Calculated properties

(101)-oriented α-cristobalite SiO₂ with 4.9 single surface silanol groups per square nanometer, etch step (*O)SiF3 + H2S(g) → *OH + SiF3(SH)(g) (H2S breaking the last Si-O back bond; once the site has reacted with 2 HF), simulation cell of 1.63 nm²
functional: r2SCAN+rVV10
remark: not checked against measurements
energy of adsorption before reaction (negative = favourable): -0.48 eV
energy of the separated products relative to the separated reactants: 0.82 eV
overall reaction energy at the best site identified (reactants and products both separated): 0.74 eV
energy of the adsorbed products relative to the separated reactants: 0.25 eV
desorption energy E_des of the volatile product: 0.57 eV

low-density amorphous InGaZnO₄ (5.53 g/cm³), Zn atom (bonded to 4 O; 3.59 Å from the defect) at an O vacancy (charge 0; the missing O was bonded to 3 In and 1 Zn; nearest metals In at 1.7 Å, Zn at 2.0 Å, In at 2.5 Å, In at 2.9 Å and In at 2.9 Å)
functional: r2SCAN meta-GGA
remark: not checked against measurements; a learned potential made the glass; with the core hole its sign may differ
initial-state Zn 1s core-level binding energy shift relative to the Zn average in the defect-free film: -0.29 eV
Zn 1s binding energy shift without final-state effects, relative to the same atom in the absence of the defect: -0.23 eV